Simulation summary

r²SCAN run on CuMg30GaV16O72 (P3) (remark: or more) finished: smallest principal effective mass of holes = 50.00 m_0, effective hole mass m_h* along the direction of largest mass = 50 m_0
a calculation of effective masses (r2SCAN on HSE06's structure, without spin-orbit coupling) run on monoclinic K2LaTh5O11N (P21/m) finished: smallest principal effective mass of holes = 1.29 m_0, density of states effective mass of holes m_dh = 7.78 m_0, VB1–VB2 splitting at the VBM = 0.00 eV, closest approach in energy of the top valence band to the next lower band around the VBM = 0.00 eV, absolute VBM offset between spin channels = 0.00 eV
r2SCAN+U run on monoclinic Zn6Ni23FeO30 (Cm) (remark: or more) finished: smallest principal effective mass of holes = 50.00 m_0, effective hole mass m_h* along the direction of largest mass = 50 m_0
r2SCAN+rVV10 run on Ba2SiS4 (P21/m) finished: smallest principal effective mass of holes = 0.33 m_0, effective hole mass m_h* along the direction of largest mass = 42.92 m_0, absolute VBM offset between spin channels = 0.00 eV, VB1–VB2 splitting at the VBM = 0.23 eV